Compound  Symmetry  Case  Functional  V/N [Å^3/atom]
lead cadmium tin telluride PbCdSnTe3  P3m1, #156  +3.6% biaxial strain in the (0001) plane  PET-OMat-S (machine-learned potential)  33.3
Cr-Pt-Pd compound Cr3Pt2Pd5  P4/mmm, #123  -  DFT (PBEsol)  13.6
CdPb4S4Se  R3m, #160  -  DFT (r2SCAN)  25.9
ordered PbS0.25Se0.5Te0.25  F222, #22  +1.5% biaxial strain in the (110) plane  DFT (r2SCAN)  30.9